Q: What does PBEsol on HSE06 geometries give for La incorporated on the Zr sublattice in monoclinic ZrO2 (space group P21/c, #14) (charge +1, spin 1, about C1 symmetry, nucleus: Zr with 7 O at 2.03 to 2.45 Å, 2.06 Å from the atom with the most spin) (remark: a lower, rearranged state exists)?
A: The quadrupole coupling eQVzz/h of ⁹¹Zr is 28.0 MHz and the net spin on the atom (in its Voronoi cell) is -0.010 electrons.

Q: What does r2SCAN on HSE06 geometries give for an oxygen divacancy in HfZrO4 (space group Pc, #7) (polar orthorhombic phase, Hf and Zr in alternate (001) planes, charge +1, spin 1/2, on the O site with 1 Hf and 2 Zr at a mean 2.11 Å and the O site with 2 Hf and 2 Zr at a mean 2.19 Å, about C1 symmetry, nucleus: Zr with 6 O at 2.10 to 2.21 Å, with the most spin)?
A: The quadrupole coupling eQVzz/h of ⁹¹Zr is -58.1 MHz and the net spin on the atom (in its Voronoi cell) is 0.258 electrons.